Within r2SCAN+rVV10, Na2WO4 (sodium wolframate) [Fd-3m] is found to have a cohesive energy of 5.51 eV per atom.